Simulation summary

Q: What does PET-OMat-S (machine-learned potential) give for Cu_Ge in tetragonal Sc2CoAl4Ge2 in I4/mmm (sublattice concentration 1/8)?
A: The ΔE_sub is 0.84 eV.

Q: What does optB88-vdW give for Pb_P in a sheet of LiAlP2S6 (sublattice concentration 1/8) (remark: doubtful: it includes the strain energy of another functional's geometry)?
A: The ΔE_sub is 3.00 eV.